With revTPSS, we obtain for YAlF6 in Fm-3m a calculated bandgap of 7.82 eV.
With DFT (LDA), we obtain for CrIrTa2 in P4/mmm, No. 123 (under 16 GPa) a calculated bandgap of 0.00 eV.
Calculations on MnSc2O in R3m with PBEsol+DMFT yield a calculated bandgap of 0.00 eV.
Calculations on BrCs2F in R-3m, No. 166 with GW (G0W0 from r2SCAN) yield a calculated bandgap of 7.14 eV.
Calculations on Ba3HfP6Ti2 in C2/m, No. 12 with HSEsol+SOC yield a calculated bandgap of 0.00 eV.
Calculations on Al2In2N7Sc3 in R-3m, No. 166 with M08-SO yield a calculated bandgap of 4.50 eV.
Calculations on TiW2 in Cmmm, No. 65 with DFT-HSE06 yield a calculated bandgap of 0.00 eV.
With GFN1-xTB (tight binding), we obtain for GeSiC2 in P-4m2 (-1.2% biaxial strain in the (001) plane) a calculated bandgap of 2.14 eV.